nickel monoaluminide (#221), unsupported (100) film with a thickness of 1.29 nm, made, 9 atomic layers, both faces Al-terminated, with 6.1 F atoms/nm² adsorbed in an ordered layer on the top face, 300 K, current along [010] | r2SCAN meta-GGA (remark: not checked against measurements) | Sharvin conductance per unit width: 15.4 G₀/nm | area-normalized ballistic conductance: 0.924 ×10¹⁵ S/m² | specific ballistic conductance (G/A) divided by its bulk value: 0.935 | conductivity relative to bulk at the same constant relaxation time: 0.855 | ballistic conductance normalized to the clean-film value in the same crystallographic direction: 0.998
platinum silicide (#62), unsupported (100) film with a thickness of 0.56 nm, made, 8 atomic layers, both faces Si-terminated and cut 0.96 Å above the next Pt layer, 300 K, current along [001] | PBEsol + non-self-consistent spin-orbit coupling on rescaled r2SCAN geometries (remark: not checked against measurements) | Sharvin conductance per unit width: 3.54 G₀/nm | area-normalized ballistic conductance: 0.490 ×10¹⁵ S/m² | specific ballistic conductance (G/A) divided by its bulk value: 1.26 | conductivity relative to bulk at the same constant relaxation time: 0.697
Ru (P63/mmc), free-standing 0.64 nm thick (0001) film, 3 atomic layers, with 7.9 H atoms/nm² adsorbed in an ordered layer on the top face, 300 K, current along [1-100] | RPBE on rescaled r2SCAN geometries (remark: not checked against measurements) | width-normalized ballistic conductance at ΔEF = -0.2 eV: 11.8 G₀/nm | width-normalized ballistic conductance at ΔEF = -0.1 eV: 12.0 G₀/nm | width-normalized ballistic conductance at ΔEF = +0.1 eV: 12.4 G₀/nm | width-normalized ballistic conductance at ΔEF = +0.2 eV: 12.7 G₀/nm
molybdenum phosphide (#187), unsupported (0001) film with a thickness of 0.48 nm, made, 3 atomic layers, both faces P-terminated, 300 K, current along [11-20] | PBEsol + non-self-consistent spin-orbit coupling on rescaled r2SCAN geometries (remark: not checked against measurements; a lower magnetic state may have been missed) | Sharvin conductance per unit width: 6.91 G₀/nm | area-normalized ballistic conductance: 1.13 ×10¹⁵ S/m² | specific ballistic conductance (G/A) divided by its bulk value: 1.80 | conductivity relative to bulk at the same constant relaxation time: 0.993
cobalt monosilicide (#198), unsupported (100) film with a thickness of 0.88 nm, made, 16 atomic layers, both faces Co/Si-terminated and cut 0.87 Å above the next Co/Si layer, 300 K, current along the more conductive in-plane <100> axis | PBEsol + non-self-consistent spin-orbit coupling on rescaled r2SCAN geometries (remark: not checked against measurements; functionals differ widely on its moments) | width-normalized ballistic conductance at ΔEF = -0.2 eV: 2.98 G₀/nm | width-normalized ballistic conductance at ΔEF = -0.1 eV: 3.55 G₀/nm | width-normalized ballistic conductance at ΔEF = +0.1 eV: 3.74 G₀/nm | width-normalized ballistic conductance at ΔEF = +0.2 eV: 2.62 G₀/nm
iridium (#225), unsupported (100) film with a thickness of 1.16 nm, made, 6 atomic layers, with 6.7 O atoms/nm² adsorbed in an ordered layer on the top face, 300 K, current along [011] | PBEsol on rescaled r2SCAN geometries (remark: not checked against measurements) | width-normalized ballistic conductance at ΔEF = -0.2 eV: 18.6 G₀/nm | width-normalized ballistic conductance at ΔEF = -0.1 eV: 18.2 G₀/nm | width-normalized ballistic conductance at ΔEF = +0.1 eV: 19.5 G₀/nm | width-normalized ballistic conductance at ΔEF = +0.2 eV: 18.4 G₀/nm
ruthenium aluminide (#221), unsupported (110) film with a thickness of 0.63 nm, made, 3 atomic layers, with 7.9 Cl atoms/nm² adsorbed in an ordered layer on the top face, 300 K, current along [1-10] | RPBE on rescaled r2SCAN geometries (remark: not checked against measurements; functionals differ widely on its moments; the adsorbed atoms are so close that they probably repel and overlap) | width-normalized ballistic conductance at ΔEF = -0.2 eV: 5.46 G₀/nm | width-normalized ballistic conductance at ΔEF = -0.1 eV: 4.48 G₀/nm | width-normalized ballistic conductance at ΔEF = +0.1 eV: 3.61 G₀/nm | width-normalized ballistic conductance at ΔEF = +0.2 eV: 3.25 G₀/nm
zirconium mononitride (#225), unsupported (100) film with a thickness of 0.69 nm, made, 3 atomic layers, 300 K, current along [001] | PBEsol + non-self-consistent spin-orbit coupling on rescaled r2SCAN geometries (remark: not checked against measurements) | Sharvin conductance per unit width: 8.20 G₀/nm | area-normalized ballistic conductance: 0.930 ×10¹⁵ S/m² | specific ballistic conductance (G/A) divided by its bulk value: 0.884 | conductivity relative to bulk at the same constant relaxation time: 0.772
elemental silver (#225), unsupported (111) film with a thickness of 2.37 nm, made, 10 atomic layers, 300 K, current along [10-1] | r2SCAN meta-GGA (remark: not checked against measurements) | Sharvin conductance per unit width: 27.5 G₀/nm | area-normalized ballistic conductance: 0.898 ×10¹⁵ S/m² | specific ballistic conductance (G/A) divided by its bulk value: 0.990 | conductivity relative to bulk at the same constant relaxation time: 0.954
AlPt (#198), unsupported (100) film with a thickness of 0.49 nm, made, 4 atomic layers, both faces Al/Pt-terminated and cut 0.92 Å above the next Al/Pt layer, 300 K, current along the less conductive in-plane <100> axis | RPBE on rescaled r2SCAN geometries (remark: not checked against measurements) | width-normalized ballistic conductance at ΔEF = -0.2 eV: 4.55 G₀/nm | width-normalized ballistic conductance at ΔEF = -0.1 eV: 4.96 G₀/nm | width-normalized ballistic conductance at ΔEF = +0.1 eV: 4.16 G₀/nm | width-normalized ballistic conductance at ΔEF = +0.2 eV: 4.25 G₀/nm
rhodium metal (#225), unsupported (110) film with a thickness of 0.94 nm, made, 7 atomic layers, 300 K, current along [1-10] | PBEsol on rescaled r2SCAN geometries (remark: not checked against measurements; functionals differ widely on its moments) | width-normalized ballistic conductance at ΔEF = -0.2 eV: 21.3 G₀/nm | width-normalized ballistic conductance at ΔEF = -0.1 eV: 22.9 G₀/nm | width-normalized ballistic conductance at ΔEF = +0.1 eV: 21.9 G₀/nm | width-normalized ballistic conductance at ΔEF = +0.2 eV: 21.0 G₀/nm
tungsten (#229), unsupported (110) film with a thickness of 0.67 nm, made, 3 atomic layers, 300 K, current along [001] | PBEsol + non-self-consistent spin-orbit coupling on rescaled r2SCAN geometries (remark: not checked against measurements) | width-normalized ballistic conductance at ΔEF = -0.2 eV: 13.1 G₀/nm | width-normalized ballistic conductance at ΔEF = -0.1 eV: 12.4 G₀/nm | width-normalized ballistic conductance at ΔEF = +0.1 eV: 9.87 G₀/nm | width-normalized ballistic conductance at ΔEF = +0.2 eV: 9.79 G₀/nm
MoSi2 (I4/mmm), free-standing 1.13 nm thick (110) film, 5 atomic layers, with 5.6 F atoms/nm² adsorbed in an ordered layer on the top face, 300 K, current along [1-1-1] | r2SCAN meta-GGA (remark: not checked against measurements) | width-normalized ballistic conductance at ΔEF = -0.2 eV: 7.11 G₀/nm | width-normalized ballistic conductance at ΔEF = -0.1 eV: 5.03 G₀/nm | width-normalized ballistic conductance at ΔEF = +0.1 eV: 3.70 G₀/nm | width-normalized ballistic conductance at ΔEF = +0.2 eV: 4.57 G₀/nm
rhodium aluminide (#221), unsupported (110) film with a thickness of 2.32 nm, made, 11 atomic layers, 300 K, current along [1-10] | r2SCAN meta-GGA (remark: not checked against measurements) | Sharvin conductance per unit width: 10.6 G₀/nm | area-normalized ballistic conductance: 0.354 ×10¹⁵ S/m² | specific ballistic conductance (G/A) divided by its bulk value: 0.861 | conductivity relative to bulk at the same constant relaxation time: 0.752
aluminum (#225), unsupported (111) film with a thickness of 1.15 nm, made, 5 atomic layers, with 7.3 H atoms/nm² adsorbed in an ordered layer on the top face, 300 K, current along [10-1] | r2SCAN meta-GGA (remark: not checked against measurements; the adsorbed layer is unstable against desorbing as molecules) | width-normalized ballistic conductance at ΔEF = -0.2 eV: 15.8 G₀/nm | width-normalized ballistic conductance at ΔEF = -0.1 eV: 15.7 G₀/nm | width-normalized ballistic conductance at ΔEF = +0.1 eV: 15.0 G₀/nm | width-normalized ballistic conductance at ΔEF = +0.2 eV: 14.6 G₀/nm
nickel disilicide (#225), unsupported (111) film with a thickness of 0.62 nm, made, 6 atomic layers, both faces Si-terminated and cut 0.78 Å above the next Ni layer, 300 K, current along [10-1] | PBEsol on rescaled r2SCAN geometries (remark: not checked against measurements; a slightly lower magnetic state may exist) | Sharvin conductance per unit width: 5.33 G₀/nm | area-normalized ballistic conductance: 0.664 ×10¹⁵ S/m² | specific ballistic conductance (G/A) divided by its bulk value: 1.14 | conductivity relative to bulk at the same constant relaxation time: 0.972
molybdenum (#229), unsupported (110) film with a thickness of 1.34 nm, made, 6 atomic layers, 300 K, current along [001] | PBEsol on rescaled r2SCAN geometries (remark: not checked against measurements) | Sharvin conductance per unit width: 24.9 G₀/nm | area-normalized ballistic conductance: 1.45 ×10¹⁵ S/m² | specific ballistic conductance (G/A) divided by its bulk value: 1.11 | conductivity relative to bulk at the same constant relaxation time: 0.942
titanium mononitride (#225), unsupported (100) film with a thickness of 1.48 nm, made, 7 atomic layers, 300 K, current along [011] | PBEsol on rescaled r2SCAN geometries (remark: not checked against measurements) | Sharvin conductance per unit width: 24.0 G₀/nm | area-normalized ballistic conductance: 1.27 ×10¹⁵ S/m² | specific ballistic conductance (G/A) divided by its bulk value: 0.998 | conductivity relative to bulk at the same constant relaxation time: 0.919
niobium metal (#229), unsupported (110) film with a thickness of 0.23 nm, made, 1 atomic layer, 300 K, current along [1-1-1] | PBEsol + non-self-consistent spin-orbit coupling on rescaled r2SCAN geometries (remark: not checked against measurements) | Sharvin conductance per unit width: 7.29 G₀/nm | area-normalized ballistic conductance: 2.43 ×10¹⁵ S/m² | specific ballistic conductance (G/A) divided by its bulk value: 1.27 | conductivity relative to bulk at the same constant relaxation time: 1.30
tantalum metal (#229), unsupported (110) film with a thickness of 1.17 nm, made, 5 atomic layers, with 6.5 N atoms/nm² adsorbed in an ordered layer on the top face, 300 K, current along [1-1-1] | PBEsol on rescaled r2SCAN geometries (remark: not checked against measurements) | width-normalized ballistic conductance at ΔEF = -0.2 eV: 16.1 G₀/nm | width-normalized ballistic conductance at ΔEF = -0.1 eV: 15.7 G₀/nm | width-normalized ballistic conductance at ΔEF = +0.1 eV: 15.0 G₀/nm | width-normalized ballistic conductance at ΔEF = +0.2 eV: 14.7 G₀/nm
AlIr (#221), unsupported (111) film with a thickness of 1.82 nm, made, 21 atomic layers, both faces Al-terminated, 300 K, current along [1-21] | PBEsol + non-self-consistent spin-orbit coupling on rescaled r2SCAN geometries (remark: not checked against measurements) | width-normalized ballistic conductance at ΔEF = -0.2 eV: 10.3 G₀/nm | width-normalized ballistic conductance at ΔEF = -0.1 eV: 9.41 G₀/nm | width-normalized ballistic conductance at ΔEF = +0.1 eV: 7.80 G₀/nm | width-normalized ballistic conductance at ΔEF = +0.2 eV: 6.61 G₀/nm
scandium trialuminide (#221), unsupported (110) film with a thickness of 0.72 nm, made, 5 atomic layers, both faces Al-terminated, with 4.2 H atoms/nm² adsorbed in an ordered layer on the top face, 300 K, current along [1-10] | PBEsol on rescaled r2SCAN geometries (remark: not checked against measurements) | width-normalized ballistic conductance at ΔEF = -0.2 eV: 6.21 G₀/nm | width-normalized ballistic conductance at ΔEF = -0.1 eV: 5.79 G₀/nm | width-normalized ballistic conductance at ΔEF = +0.1 eV: 5.47 G₀/nm | width-normalized ballistic conductance at ΔEF = +0.2 eV: 5.26 G₀/nm
titanium disilicide (#70), unsupported (001) film with a thickness of 2.98 nm, made, with a the shortest axis and c the longest, 14 atomic layers, 300 K, current along [100] | RPBE on rescaled r2SCAN geometries (remark: not checked against measurements) | Sharvin conductance per unit width: 21.2 G₀/nm | area-normalized ballistic conductance: 0.545 ×10¹⁵ S/m² | specific ballistic conductance (G/A) divided by its bulk value: 0.825 | conductivity relative to bulk at the same constant relaxation time: 0.661
CoAl (Pm-3m), free-standing 1.2 nm thick (110) film, 6 atomic layers, with 8.9 N atoms/nm² adsorbed in an ordered layer on the top face, 300 K, current along [001] | RPBE on rescaled PBEsol geometries (remark: not checked against measurements) | width-normalized ballistic conductance at ΔEF = -0.2 eV: 9.47 G₀/nm | width-normalized ballistic conductance at ΔEF = -0.1 eV: 8.76 G₀/nm | width-normalized ballistic conductance at ΔEF = +0.1 eV: 7.64 G₀/nm | width-normalized ballistic conductance at ΔEF = +0.2 eV: 8.38 G₀/nm